DFT results

ZnInGaO4 (R3m), Hf on Ga's site, ordered model, charge +1, no free-carrier scattering, 1e20 defects/cm³ by PBEsol (partly with r²SCAN force constants) + T-matrix and Boltzmann transport (remark: the same calculation in r2SCAN missed its lab check on dopants that give free carriers; the defect's scattering is probably a little low; the real, disordered material conducts heat much less well) -> mean defect scattering rate of 1.5 THz phonons 3.1 ns⁻¹, mean defect scattering rate of 3 THz phonons 51 ns⁻¹